Crystal & System & Method & Remark & (0/-1) charge transition level above the VBM of GaAs [eV] & (0/-1) charge transition level below the CBM of GaAs [eV] & Fermi level above the amorphous HfO$_2$ VBM at which charge states 0 and -1 have equal formation energy [eV] & E$_C$ − E$_t$ (0/-1, a-HfO$_2$) [eV] \\
\hline
interstitial H near the interface of HfO2 on GaAs(110) & 6.2 Å into the GaAs from interface 2, the lower (110) face of GaAs against HfO2, bonded to 1 As + 1 Ga at charge +1, bonded to 1 Ga at charge -1 & HSE06 & one site in one model; a metastable level; this method missed its lab check & 0.34 & 0.91 & 3.52 & 2.03 \\